At the DFT-r2SCAN level, Ni2RuAlC (P4/mmm, no. 123) shows an elastic stiffness coefficient c33 of 526.9 GPa, an elastic stiffness coefficient c44 of 87.13 GPa, a Poisson's ratio (Hill) of 0.313, a longitudinal wave velocity of the polycrystalline aggregate of 6.986 km/s, an isotropic aggregate VS of 3.646 km/s and a Debye temperature from elastic constants of 542.7 K. According to DFT-PBEsol, Al2B2P3As (P3m1, no. 156) has an elastic stiffness coefficient c33 of 292.9 GPa, an elastic stiffness coefficient c44 of 39.05 GPa, a Poisson's ratio (Hill) of 0.275, a Vickers hardness predicted by an empirical model of 8.133 GPa, a longitudinal wave velocity of the polycrystalline aggregate of 7.462 km/s and an isotropic aggregate VS of 4.157 km/s. According to r2SCAN+rVV10, Zr2TiS2Se4 (P3m1, no. 156) (at 0.5 gigapascals) has an elastic stiffness coefficient c33 of 46.23 GPa, an elastic stiffness coefficient c44 of 13.55 GPa and a Poisson's ratio (Hill) of 0.227. At the r2SCAN+D3(BJ) level, TiWS2Se2 (P-3m1) shows an elastic stiffness coefficient c33 of 53.34 GPa, an elastic stiffness coefficient c44 of 10.88 GPa and a Poisson's ratio (Hill) of 0.255.